DFT results

| Crystal | Symmetry | System | Functional | Remark | Result |
|---|---|---|---|---|---|
| β-Si3N4(0001) with 6.0 NH2 and 6.0 NH per nm² | - | band of the antisymmetric N-H stretch of weakly hydrogen-bonded NH2 bonded to Hf and Si (one mode per cell) at the reacting site before the step N-HfCl3* + N2H4 → N-HfCl2(NHNH2)* + HCl (earlier: HfCl4 binds at N-H and loses Cl as HCl), 1.5 nm² cell | PBEsol | not checked against measurements | absolute IR intensity A per cell (E-field perpendicular to the surface) 14 km/mol |
| amorphous indium zinc oxide with an atomic In:Zn ratio of 1:5 | - | O atom (bonded to 4 Zn; 3.16 Å from the defect) at an O vacancy (charge 0; the missing O was bonded to 4 Zn; nearest metals Zn at 1.6 Å, Zn at 1.7 Å, Zn at 1.8 Å, Zn at 2.0 Å and Zn at 3.4 Å) | HSE06 on r2SCAN geometries | such values missed their lab check; a learned potential made the glass | nuclear quadrupole coupling constant C_Q of ¹⁷O 1.74 MHz |
| cubic C | Fd-3m | magnesium at an interstitial site (Mg_i), charge -2, no free-carrier scattering, 1e20 defects/cm³ | HSE06 (partly with r2SCAN force constants) + T-matrix and Boltzmann transport | the same calculation in r2SCAN missed its lab check on dopants that give free carriers; from a small supercell, whose images affect the defect strongly | avg. phonon-defect scattering rate (ΔIFC only, f = 4 THz) 1.4 ns⁻¹; avg. phonon-defect scattering rate (ΔIFC only, f = 6 THz) 8.8 ns⁻¹; avg. phonon-defect scattering rate (ΔIFC only, f = 8 THz) 37 ns⁻¹; avg. phonon-defect scattering rate (ΔIFC only, f = 12 THz) 240 ns⁻¹; avg. phonon-defect scattering rate (ΔIFC only, f = 16 THz) 280 ns⁻¹; avg. phonon-defect scattering rate (ΔIFC only, f = 24 THz) 210 ns⁻¹ |
| ordinary Al–O bond near the interface between the Al2O3 film and the GaN(0001) surface | - | 1.1 Å into the amorphous Al2O3 from interface 2, the N face, (000-1), of GaN against Al2O3, total charge 0, reaction: among the atoms of Al-O + HF, a step that breaks Al-O and O-H and forms Al-O and O-H | HSE06 | one path at one site in one model; a more direct path may be much lower; not checked against measurements | energy at the top of the minimum-energy path relative to the unreacted neutral site and isolated HF 2.45 eV |
| MgO | Fm-3m | Ga on Mg's site next to Ga on Mg's site, in its lowest form at each charge | HSE06 | not checked against measurements | V_rel (q = 0) 12.5 Å^3; min. slope of formation energy vs. (001) biaxial tensile strain across orientational variants of the defect, charge 0 -178 meV/%; largest (most positive or least negative) strain derivative of the formation energy among defect orientations, (001) biaxial tension, q = 0 -175 meV/%; dE_f/dε for uniaxial stress ∥ [110] (ε > 0 in tension, q = 0, min. over orientations) -103 meV/%; dE_f/dε for uniaxial stress ∥ [110] (ε > 0 in tension, q = 0, max. over orientations) -64 meV/% |
| polar orthorhombic (Pca21) HfO2 with Ti on 12.5% of the cation sites | - | (001) film at +2% biaxial strain, one quasi-random Hf28Ti4O64 cell, uniform polarization reversal with oxygen crossing the cation planes, through Pbcm | HSE06 on r2SCAN+rVV10 geometries | - | calculated band gap (at the transition state) 4.4 eV |
| α-cristobalite SiO2(101) with 4.9 single silanols per nm² | - | reaction O-AlEt2* + H2 → O-AlHEt* + C2H6 (co-reactant's ligand exchange; following O-H* + AlEt3 → O-AlEt2* + C2H6; the grafted Al is bonded to one O and one OH of the surface), 1.63 nm² cell | HSE06-D3(BJ)//r2SCAN+rVV10 | r2SCAN+rVV10 missed its lab check on barriers; includes a rearrangement after desorption | overall activation energy (maximum energy increase from any state to any later state, including desorption) 1.58 eV |
| α-Al2O3 | - | nitrogen–calcium complex (NO–CaAl), in its lowest form at each charge | DD-r2SCAN | the pair may not be bound; not checked against measurements | (-2/-1) double acceptor level above the valence band 5.44 eV; pressure coefficient of ε(-1/-2) − EV 12 meV/GPa; linear pressure coefficient of E_CBM − ε(-1/-2) 38 meV/GPa |
| Ru | P63/mmc | cleavage through a sheet of Ta on Ru sites in the (0001) plane, 3.95 Ta per nm² or 1 per 4 primitive cells of the plane, neutral cell, cut between atomic planes 2.13 Å apart | PBEsol on rescaled r2SCAN geometries | not checked against measurements | relaxed work of separation W_sep (both surfaces combined) 6.03 J m⁻² |
| Zn-doped AlSb (F-43m, 5.4×10²⁰ cm⁻³, 3.12% of Al sites substituted) | - | periodic array of neutral dopants, at the undoped r2SCAN+rVV10 lattice, site symmetry -43m | r2SCAN | not checked against measurements | mean radius R1 of the first coordination shell of Zn 2.625 Å; Zn displacement from the substitutional site 0.00 Å; average nearest-neighbor distance of the replaced atom in the undoped crystal 2.667 Å |
| SiHCl3 adsorbed on silicon-terminated CoSi2(111) with a precoverage of 3.4 ethylcyclopentadienyl per nm² | - | 1.49 nm² cell | rev-vdW-DF2 | this method missed its lab check on clean surfaces; the layer has a lower arrangement that the search missed | binding energy to the surface (negative if bound) -0.42 eV |
| S diffusion along the Σ7 (321)[-111] symmetric tilt grain boundary in fcc Rh | - | - | r2SCAN | this method missed its lab check | diffusion activation energy along [-111], including any defect formation 1.41 eV; diffusion activation energy along [1-45], including any defect formation 1.87 eV; activation energy in the easiest direction minus the bulk value -0.76 eV; segregation-corrected activation energy difference, Qgb + E_seg − Q_bulk (easiest direction) -2.31 eV |
| a-SiOCN containing 11 at.% H (Si40O40N18C10H14 cell) | - | reaction Si-O + HCl → Si-Cl + H-O of one molecule with one Si-O bond, at one 1.66 Å bond picked as typical, with the attacked Si bonded to 2 O, 1 N and 1 C, and the leaving O to 2 Si at an angle of 120° to the bond, at the transition state | r2SCAN+rVV10 | the glass is a bond-switching model; the highest of 2 saddles | atoms-in-molecules (AIM) charge on the Si undergoing attack 2.98 e; q_Bader(leaving O) -1.45 e; Bader charge q of the Cl from the incoming molecule -0.76 e; Bader effective charge of the H atom that undergoes transfer 0.64 e |
| a 3-atom Ag cluster on hydroxylated monoclinic HfO2(-111), with 2.3 terminal OH and 2.3 bridging OH per nm² | - | unreacted with the surface | PBEsol | the same calculation in r2SCAN+rVV10 missed its lab check | relative energy of the upright or heaped isomer with respect to the flat-lying isomer 0.17 eV |
| a shorted capacitor of tetragonal (P4mm) PbTiO3 (001) between Ru-ended RuAl(001) electrodes | - | 16 cation planes thick, ending in TiO2 below and PbO above, CsCl-type RuAl strained to fit the film, abrupt single-domain model, polarized away from the top interface | LDA on r2SCAN+rVV10 geometries | not checked against measurements; the electrode is strained by up to 8.0%; carriers spilled into the film in r2SCAN+rVV10, so barriers and fields reflect a pinned band edge, not the interface | internal electric field along the film normal (positive along the polarization) -1.6 MV/cm |
| an N dangling bond (backed by two Si) near the interface of nitrided SiO2 on Si0.75Ge0.25(110) strained to Si | - | 0.3 Å into the amorphous SiO2 from interface 2, total charge 0, reaction: N-H → bare N + H on a nearby anion | HISS + transition-state theory with a kT/h prefactor | one path at one site in one model; not checked against measurements | log10 of the ZPE-corrected forward rate constant in s⁻¹ at 125 °C -17.5; log10 of the ZPE-corrected forward rate constant in s⁻¹ at 400 °C -4.8 |